Simulation summary

Calculations on interstitial H in rutile TiO2 (space group P42/mnm) (charge 0, spin 1/2, about C1 symmetry, nucleus: Ti with 6 O at 1.91 to 2.00 Å, 3.5 Å from the atom with the most spin) with HSE06 (remark: hardly checked against measurements for such a metal; much of the isotropic part may be the PAW potential's error; the orbital term is left out, and may be large) yield an A_iso(⁴⁷Ti) of -3.43 MHz.
With r2SCAN on HSE06 geometries, we obtain for Ti on Si's site next to a vacancy of N in β-Si3N4 (space group P63/m) (charge -3, spin 1, on the N site with 3 Si at a mean 1.74 Å, about Cs symmetry, nucleus: Ti with 3 N at 2.02 to 2.11 Å and 2 Si at 2.48 Å, part of the defect and with the most spin) (remark: transition-metal guests' couplings missed their lab check; the ground state is unsure; much of the isotropic part may be the PAW potential's error; the orbital term is left out, and may be large; in a test radical the isotropic part was over 25% off the all-electron value) an A_iso(⁴⁷Ti) of -0.06 MHz.